Computed values

Compound & Space group & Case & Theory & Result \\
\hline
wurtzite AlN & P63mc & Li_Al-H_i pair, charge 0, spin 1/2, about Cs symmetry, nucleus: Li with 1 H at 1.83 Å, 4 N at 1.88 to 2.26 Å and 3 Al at 2.50 to 2.62 Å, part of the defect, 2.1 Å from the atom with the most spin & DD-PBE0 on HSE06 geometries & isotropic HFCC of ⁷Li 1.07 MHz; anisotropic ⁷Li hyperfine constant b (A∥ = a + 2b) 4.13 MHz; e²qQ/h for ⁷Li 0.44 MHz; Voronoi spin population of the atom 0.037 electrons \\
beta-Ga2O3 & - & Cl_O-Li_Ga pair, charge 0, spin 1/2, on the Ga site with 4 O at a mean 1.84 Å and the O site with 3 Ga at a mean 1.91 Å, about C1 symmetry, nucleus: Li with 3 O at 1.78 to 1.88 Å and 1 Cl at 2.27 Å, part of the defect, 1.88 Å from the atom with the most spin & DD-PBE0 on HSE06 geometries & isotropic HFCC of ⁷Li -3.66 MHz; anisotropic ⁷Li hyperfine constant b (A∥ = a + 2b) 3.01 MHz; Voronoi spin population of the atom -0.005 electrons \\